SnPbSe2 (P4/mmm, tetragonal) / PET-OMAD-S (machine-learned potential) (remark: doubtful: the cell and its end members may not have kept one structure) / alloy formation enthalpy from the Fm-3m parent compounds SnSe and PbSe 4.186 meV/atom